AgGa3As2Se2 (space group P-4m2, #115)
functional: r²SCAN
V/N: 24 Å³/atom

Cu3In (space group P63/mmc, #194)
functional: r²SCAN
V/N: 14 Å³/atom

HfS2 (space group P63/mmc, #194)
functional: r2SCAN+D3(BJ)
V/N: 22 Å³/atom

CaHfSb2 (space group R-3m, #166)
functional: PBEsol
V/N: 27 Å³/atom